Simulation summary

- Ag2 Ba3 O5 Sc2 Te2 [I4/mmm]: TASK computed electronic band gap 2.54 eV
- Fe2 O11 Pb8 [P4/nnc]: DFT-HSE06 computed electronic band gap 2.63 eV
- Ru14 Sn9 Ta5 [I4/mmm]: DFT-r2SCAN computed electronic band gap 0.00 eV
- Ag3 Nb1 O4 [P$\bar{1}$]: DFT-HSE06 computed electronic band gap 2.04 eV
- LiYMg7Zn15N16 [P3m1]: r²SCANh computed electronic band gap 1.54 eV
- alpha-B2O3 [P3121]: DFT-HSE06 computed electronic band gap 8.46 eV [measured: band gap = 9.0 eV (α, hexagonal)]
- NaIn5Se4S4 [F-43m]: HSE06 with spin-orbit coupling computed electronic band gap 0.46 eV
- In2 S2 Te1 [R$\bar{3}$m]: DFT-r2SCAN computed electronic band gap 0.00 eV
- Cs2 H6 K1 Y1 [Fm$\bar{3}$m]: DFT-HSE06 computed electronic band gap 3.90 eV
- hausmannite (manganese(II,III) oxide): DFT-HSE06 computed electronic band gap 2.93 eV
- B2 Ba5 Be1 N6 [P4/mmm]: HSE06 with spin-orbit coupling computed electronic band gap 2.67 eV
- In1 Li1 Mg14 S14 Se2 [P4/mmm]: DFT-HSE06 computed electronic band gap 2.62 eV
- MgZn2TeSe2 [I-4m2]: DFT-HSE06 computed electronic band gap 2.31 eV
- Ge1 Lu12 O42 Si1 Zr10 [Cm]: DFT-HSE06 computed electronic band gap 5.79 eV
- Hf1 Mg1 Rb2 S4 [P2/c]: r²SCAN+rVV10 computed electronic band gap 2.44 eV
- Au1 C8 Ca2 [R$\bar{3}$m]: DFT-r2SCAN computed electronic band gap 0.00 eV
- Fe5 Pd3 [C2/m]: DFT-r2SCAN computed electronic band gap 0.00 eV
- Na11Nb4O16 [C2/m]: DFT-HSE06 computed electronic band gap 0.29 eV
- Co5 Pt4 [I4/mmm]: DFT-r2SCAN computed electronic band gap 0.00 eV
- Hf1 N4 Zr2 [I$\bar{4}$2d]: DD-r²SCANH with spin-orbit coupling computed electronic band gap 1.58 eV
- Mg9 Mn8 O25 Zn8 [I4/mmm]: DFT-HSE06 computed electronic band gap 2.64 eV
- BaAl4O7 [Pnma]: DFT-HSE06 computed electronic band gap 6.03 eV
- Na2 O10 Sr4 [C2/m]: DFT-HSE06 computed electronic band gap 3.30 eV
- La1 Nb3 O9 [Pnma]: DFT-HSE06 computed electronic band gap 3.59 eV [measured: La1 Nb3 O9 (perovskite): band gap = 3.22 eV]